At the r2SCAN+rVV10 level, a TaP (001)/BaSnO<sub>3</sub> (100) junction shows a d<sub>min</sub> (film–substrate) of 1.89 Å and a potential step due to the interface dipole of 1.15 eV.